Simulation summary

With PBEsol ΔSCF on r2SCAN geometries, we obtain for a sulfur–tungsten divacancy (V<sub>S</sub>–V<sub>W</sub>) in tungstenite (tungsten disulphide) in #194 (2H polytype, at the measured lattice, charge 0, atom: S with 2 W at 2.35 to 2.37 Å and 1 S at 3.04 Å, 2.5 Å from the defect) (remark: such values missed their lab check, which had only other elements) a core-level S 2p binding-energy shift (relative to the perfect crystal) of -1.14 eV.

With r2SCAN+rVV10//rev-vdW-DF2, we obtain for AlH3(N(CH3)3) adsorbed on Al-terminated θ-CuAl2(001) precovered with 1.1 acac per nm² (1.83 nm² cell, acac: acetylacetonate) (remark: the same calculation in rev-vdW-DF2 missed its lab check on clean surfaces) an adsorption energy (negative if bound) of -1.86 eV.

Calculations on interstitial Al in Al<sub>2</sub>La in #227 (most stable open-site configuration found, dumbbells excluded) with RPBE + dilute-defect thermodynamics with r2SCAN vibrations (remark: not checked against measurements) yield a log10 of the equilibrium concentration per lattice site at 400 °C (stoichiometric crystal) of -19.7, a log10 of the equilibrium concentration per lattice site at 400 °C (0.2 at.% excess Al) of -17.0 and a log10 of the equilibrium concentration per lattice site at 400 °C (0.2 at.% excess La) of -22.9.

With GGA-PBEsol, we obtain for Y,Ta-codoped polar orthorhombic ZrO<sub>2</sub> (Pca2₁) with 6.25% Y and 6.25% Ta on the cation sites (zero stress, single Zr<sub>28</sub>Y<sub>2</sub>Ta<sub>2</sub>O<sub>64</sub> SQS cell, homogeneous polarization switching with polar and spacer layers interchanged) (remark: not checked against measurements; another path to the same state is lower) a switching barrier of 96.1 meV per formula unit.

Calculations on CH<sub>2</sub>CC on the silicon-terminated (021) surface of C49-phase TiSi<sub>2</sub> (lattice parameters a < c < b) with rev-vdW-DF2 yield a net Bader charge on the adsorbate of -1.62 e, a work function change on adsorption (one adsorbate per 1.36 nm²) of -0.33 eV and a highest harmonic wavenumber of the adsorbate of 2980 cm-1.

With rev-vdW-DF2, we obtain for the band of the C-H stretch of CH3 bonded to N (the highest in wavenumber of 3 such; one mode per cell) at the reacting site after the step N-H* + Hf(NEtMe)4 → N-Hf(NEtMe)3* + HNEtMe on AlN(10-10) slab with a single H adsorbed on every top-layer N and a single NH<sub>2</sub> on every top-layer Al (slab model with a cell area of 0.9 nm²) (remark: the product may have lower forms) a harmonic wavenumber of 3063 cm-1.

With r²SCAN, we obtain for an O atom (bonded to 2 In, 1 Ga and 1 Zn; 3.37 Å from the defect) at interstitial H (charge -1; as a hydroxyl; nearest metals Zn at 2.3 Å, Zn at 2.3 Å, Ga at 2.5 Å, Ga at 2.8 Å and In at 3.0 Å) in amorphous multicomponent oxide with In, Ga and Zn cations in a mole ratio of 1:1:2 (remark: not checked against measurements; a learned potential made the glass; metals trap two of the electrons, and in HSE06 such forms are almost never as stable as charge +1; without the cell's charged background, about 0.2 eV higher per unit of positive charge; with the core hole its sign may differ) an initial-state O 1s binding-energy shift (relative to its element's mean in the defect-free film) of 0.14 eV and an initial-state O 1s binding-energy shift (relative to the same atom without the defect) of -0.23 eV.

With r2SCAN+rVV10, we obtain for the ligand transfer F* + SiCl4 → Cl* + SiFCl3, which hands Cl to a top Hf atom (originally bonded to 5 F and 3 O; already with 1 Cl in place of as many F) on surface-fluorinated monoclinic HfO<sub>2</sub>(-111) (F coverage: 18.3 atoms/nm²) (in-plane supercell area: 1.31 nm2) (remark: this method missed its lab check on barriers; a higher saddle may lie on the way; the starting surface has a lower form; the surface is metastable, as it has a lower form) an activation barrier (from the adsorbed state) of 1.23 eV, a transition-state energy (relative to the separated reactants) of 0.78 eV, a reverse barrier (from the adsorbed products) of 0.49 eV and an overall barrier (largest rise from any state to a later one, desorption included) of 1.71 eV.

Calculations on the fragmentation Ta(NH<sub>2</sub>)F(a) → TaF(a) + NH<sub>2</sub>(a) on (10-11)-oriented ε-TaN with nitrogen termination with harmonic transition-state theory on rev-vdW-DF2 (remark: this method missed its lab check on barriers) yield a log10 of the forward rate constant in s⁻¹ (200 °C) of 5.8, a log10 of the forward rate constant in s⁻¹ (300 °C) of 7.1, a log10 of the forward rate constant in s⁻¹ (400 °C) of 7.9 and a log10 of the backward rate constant in s⁻¹ (300 °C, per site at unit coverages) of 6.5.

With LAK on r2SCAN geometries, we obtain for an O atom (bonded to 2 Ga and 1 Zn; 3.35 Å from the defect) at an O vacancy (charge +2; the missing O was bonded to 1 Ga and 3 Zn; nearest metals Ga at 1.8 Å, Zn at 2.0 Å, Zn at 2.2 Å, Zn at 2.7 Å and In at 3.6 Å) in amorphous In-Ga-Zn oxide (In:Ga:Zn = 2:1:2) (remark: such values missed their lab check; a learned potential made the glass) a quadrupole coupling C_Q of ¹⁷O of -2.02 MHz.

With HSE06+rVV10 on r2SCAN+rVV10 geometries, we obtain for single Ru atom on unsupported 1H-phase MoS<sub>2</sub> monolayer with a Mo vacancy and three of the S atoms bonded to it also missing, cut from the upper face (remark: not checked against measurements; assumes that the spin changes freely; leaving the opening costs more) a barrier to pass through the sheet from where it lands (from above) of 0.76 eV.

With HSE06, we obtain for a Mo interstitial defect in cubic yttria in #206 (remark: a lower state may be missing; this method missed its lab check on levels) an emission width at 300 K (hole capture at charge +2) of 0.63 eV.

With transition-state theory on r2SCAN+rVV10, we obtain for MoCl5 adsorbed on a full inhibitor layer of butanethiol (bound by BuSH → C4H9* + S* + ½ H2; 2.7 per nm²) on clean (110) surface of tungsten (1.48 nm² periodic slab model) (remark: not checked against measurements; the inhibitors move aside, over an unknown barrier; with estimated vibrations) a Arrhenius activation energy of molecular desorption (400 °C) of 4.46 eV, a log10 of the prefactor of molecular desorption in s⁻¹ (400 °C) of 18.7, a log10 of the rate constant of molecular desorption in s⁻¹ (250 °C) of -24.3, a log10 of the rate constant of molecular desorption in s⁻¹ (400 °C) of -14.7 and a log10 of the rate constant of molecular desorption in s⁻¹ (550 °C) of -8.7.

Calculations on gaseous WCl5(OH) (name: pentachloro(hydroxo)tungsten) with r2SCAN-D4//ωB97X-D3(BJ) (remark: not checked against measurements; an electronic state is unsure) yield a vertical ionization energy of 10.31 eV.

Calculations on the reaction H(g) → H(surface) on clean Ni(100) surface after uptake of 16.7 H atoms/nm² (in-plane supercell area: 0.96 nm2) with RPBE//r2SCAN+rVV10 (remark: r2SCAN+rVV10 missed its lab check; its electronic state is in doubt) yield a mean reaction energy (from zero up to this coverage) of -2.66 eV.

With HSE06, we obtain for As hopping between interstitial positions in IGZO (InGaZnO<sub>4</sub>) in #10 (with its cations ordered, path: the lowest for long-range travel along one line, charge +3) (remark: a rival form or path lies close; not checked against measurements) a lowest principal value of the saddle's elastic dipole less the ground state's orientation average (positive if it expands the crystal) of -4.1 eV, a middle principal value of the saddle's elastic dipole less the ground state's orientation average (positive if it expands the crystal) of 3.5 eV and a highest principal value of the saddle's elastic dipole less the ground state's orientation average (positive if it expands the crystal) of 9.6 eV.

With r2SCAN+rVV10 on rescaled rev-vdW-DF2 geometries, we obtain for atomic H on the Ru(0001) surface (1.7 H atoms/nm², most stable site) (remark: the same calculation in rev-vdW-DF2 missed its lab check on pure metals) an adsorption energy (H taken from gaseous ½ H2, negative if exothermic) of -0.69 eV.

With r2SCAN+SOC + Boltzmann transport with a constant relaxation time, we obtain for SrCd<sub>2</sub> in #74 (crystal structure from r²SCAN, cell edges a, b, c in order of increasing length) (remark: the same calculation in r2SCAN missed its lab check on Hall coefficients for a constant mean free path) an ordinary weak-field Hall coefficient at 295 K (negative if electron-like) (field along a) of -2.61 ×10⁻¹⁰ m³/C, an ordinary weak-field Hall coefficient at 295 K (negative if electron-like) (field along b) of 7.80 ×10⁻¹⁰ m³/C, an ordinary weak-field Hall coefficient at 295 K (negative if electron-like) (field along c) of 2.71 ×10⁻¹⁰ m³/C and an ordinary weak-field Hall coefficient at 295 K (negative if electron-like) (averaged over directions) of 2.63 ×10⁻¹⁰ m³/C.

Calculations on the reaction NH2* + H* → NH3(g) (recombinative desorption) at two neighbouring top atoms (Ga-NH2 and Ga-H) on otherwise H-covered GaN(0001), with one Si atom in the nearest like top site that isn't bonded to the site (H on three top atoms in four, 1.05 nm² cell) with transition-state theory on r2SCAN+rVV10 (remark: this method missed its lab check on barriers; a higher saddle may lie on the way; the products lie above the transition state; the surface rearranged as it relaxed) yield a log10 of the rate constant of crossing the barrier in s⁻¹ (700 °C) of 4.9, a log10 of the rate constant of crossing the barrier in s⁻¹ (900 °C) of 6.5 and a log10 of the rate constant of crossing the barrier in s⁻¹ (1100 °C) of 7.6.

Calculations on the intermediate in the aqueous oxidation of the Ge-Si bond of Ge(SiH3)F2-SiH3 (a cluster model of SiGe) by H2O2 (3 further explicit waters, etchant at 1 mol/L, multistep oxidation; at this point: with the bond broken and nothing in its place) with ωB97M-V/SMD//B3LYP-D4 yield an intrinsic atomic orbital charge on the central Ge of 0.52 e and an intrinsic atomic orbital charge on the leaving Si of 1.02 e.

Calculations on Li on Zn's site next to interstitial H in wurtzite ZnO in P63mc (in its lowest form at each charge) with r²SCAN (remark: not checked against measurements) yield a relaxation volume (charge 0) of 1.9 Å³, a slope of the formation energy with tensile biaxial strain in the (001) plane (charge 0) of -10 meV/% and a slope of the formation energy with tensile strain under uniaxial stress along [100] (charge 0) of -3 meV/%.

With transition-state theory on r2SCAN+rVV10, we obtain for bis(tert-butylimido)bis(dimethylamido)molybdenum adsorbed on a full inhibitor layer of ethanol (bound by EtOH → C2H5O* + ½ H2; 6.7 per nm²), less one molecule per cell, on bare TiN(100) (1.78 nm² cell, gas at 10 Pa) (remark: not checked against measurements; with estimated vibrations) a log10 of the equilibrium fractional coverage by the intact molecule, ignoring reactions (250 °C) of -9.8.

With optB88-vdW//rev-vdW-DF2, we obtain for RhCp(CO)2 adsorbed on Rh(111) precovered with 3.8 NH per nm² (periodic surface cell of 1.57 square nanometres) (remark: the same calculation in rev-vdW-DF2 missed its lab check on clean surfaces) an adsorption energy (negative if bound) of -2.91 eV.

Calculations on the gas-phase dissociative ionization e⁻ + n-C3F7OCH3 → CF3CF2CF2OCH2 + H⁺ + 2 e⁻ (parent molecule: heptafluoropropyl methyl ether) with B2GP-PLYP-D3(BJ)//ωB97X-D3(BJ) (remark: this method's mean absolute error is over its lab check's limit) yield a thermochemical threshold energy at 0 K of 17.78 eV.

With PBE0-D3(BJ)//ωB97X-D3(BJ), we obtain for the gas-phase dissociative ionization e⁻ + SnEt2Cl2 → SnEtCl2⁺ + C2H5 + 2 e⁻ (remark: not checked against measurements) a thermochemical threshold energy at 0 K of 10.22 eV.

With ωB97X-D3(BJ), we obtain for gaseous SiH2(vinyl)⁻ (singlet, anion of: dihydrido(vinyl)silicon) a Si-H distance (center to ligand) of 1.536 Å, a Si-C distance (center to ligand) of 1.918 Å, a smallest C-Si-H angle of 97 degrees, a largest C-Si-H angle of 98 degrees and a H-Si-H angle of 97 degrees.

Calculations on the gas-phase reaction TiCp(OMe)3 → TiCp(OMe)2 + OMe with a collision-limit estimate on PBE0-D3(BJ) (remark: not checked against measurements) yield a log10 of an upper bound on the high-pressure rate constant in s⁻¹ (200 °C) of -17.0, a log10 of an upper bound on the high-pressure rate constant in s⁻¹ (300 °C) of -10.7 and a log10 of an upper bound on the high-pressure rate constant in s⁻¹ (400 °C) of -6.3.

Calculations on V_O in amorphous In-Ga-Zn-O (In:Ga:Zn = 2:1:1 at. ratio) (simulation cell of 171 atoms, sample ID 8) with HSE06 (relaxed in HSE06) (remark: a learned potential made the glass; not checked against measurements) yield a long-range migration barrier from the deepest site (charge +2) of 1.61 eV.

With B2GP-PLYP-D3(BJ)//ωB97X-D3(BJ), we obtain for the gas-phase ion-pair formation e⁻ + GaMeCl2 → GaCl2⁻ + CH3⁺ + e⁻ (remark: not checked against measurements) a thermochemical threshold energy at 0 K of 9.92 eV.

Calculations on a PKA on the Si sublattice of silicon dioxide (SiO<sub>2</sub>) (α-quartz structure, PKA coordinated by 4 O, 180-atom supercell, T = 0 K, recoil directed toward a bonded neighbor ~3° off that bond axis, 3° from the direction to a bonded atom and 109° from the c axis, impact parameter 0.1 Å to the O atom 1.6 Å ahead) with r2SCAN molecular dynamics (remark: not checked against measurements) yield an energy stored in the relaxed damage (after a recoil of 29.7 eV) of 9.00 eV.

Calculations on cation-substituted wurtzite AlN with 25 Mg and 25 Zr atoms per 100 cation sites and the dopants filling whole columns normal to the basal plane (Al<sub>24</sub>Mg<sub>12</sub>Zr<sub>12</sub>N<sub>48</sub> supercell, zero stress) with HSE06 (remark: the same calculation in r2SCAN+rVV10 missed its lab check) yield an optical permittivity perpendicular to c of 4.90 and an optical permittivity along c of 5.16.

With HISS, we obtain for a substitutional F impurity at the C site in 4H-silicon carbide (k-type C site, M = 0 μB (q = +3), M = 1 μB (q = +2), metastable structure at q = +3) (remark: one charge is never the lowest (negative U)) a mass-weighted displacement ΔQ between the charge states (+3/+2) of 2.76 amu^½ Å and a largest displacement of an atom between the charge states (+3/+2) of 0.52 Å.